Simulation summary

HSE06 run on Sr2(HF2)(PF6)F2 (P-1) finished: calculated least direct gap = 8.94 eV, calculated band gap with spin-orbit coupling = 8.94 eV